SrCaCu₂O₄ (I4/mmm) / r2SCAN+U / mean Bader basin volume (Sr): 14.7 Å³ / mean Bader basin volume (Ca): 11.8 Å³ / mean Bader basin volume (Cu): 11.6 Å³ / mean Bader basin volume (O): 12.6 Å³
KTlBaF₆ (P-31c) / DFT-r2SCAN / mean Bader basin volume (K): 19.6 Å³ / mean Bader basin volume (Tl): 15.3 Å³ / mean Bader basin volume (Ba): 27.1 Å³ / mean Bader basin volume (F): 18.6 Å³
PdPt6Sn (P4/mmm) / DFT-r2SCAN / mean Bader basin volume (Pd): 13.9 Å³ / mean Bader basin volume (Pt): 16.5 Å³ / mean Bader basin volume (Sn): 13.0 Å³
C₁₂OBr₁₀ (P-1) / r2SCAN+rVV10 / energy above hull: 264 meV/atom / cohesive energy: 4.62 eV/atom / density: 3.44 g/cm³
SrEuVO₂Br₂ (I4mm) / r2SCAN+U / site moments (Eu): 6.78 μB
K₃Ba₂PaSe₆ (C2/m) / r2SCAN+rVV10 / calculated least direct gap with spin-orbit coupling: 1.76 eV
K₃Mg₂PuCl₉ (C2/m) / r2SCAN+rVV10 / site moments (Pu): 5.40 μB
Sr₂ZnRhO₆ (I4/m) / DFT-r2SCAN / bulk over shear modulus: 3.48 / longitudinal sound speed: 5.83 km/s / transverse sound speed: 2.66 km/s / mean sound speed: 3.00 km/s / Debye temperature: 387 K / minimum lattice thermal conductivity: 1.2 W/(m K)
Y3Sc2Ge3 (P63/mcm) / DFT-r2SCAN / shear modulus: 60.8 GPa / Young's modulus: 146 GPa / Poisson ratio: 0.20 / density: 5.19 g/cm³ / hydrostatic bulk modulus: 79.5 GPa / universal anisotropy index: 0.11
Ni15Al4Si (P4/mmm) / DFT-r2SCAN / states at the Fermi level: 0.58 per eV per atom
PrNi₂Sb₂ (P4/nmm) / DFT-r2SCAN / density: 8.36 g/cm³
AuRhSe₄ (C2/m) / DFT-r2SCAN / nearest neighbours (Rh–Se): 2.44 Å / nearest neighbours (Au–Se): 2.47 Å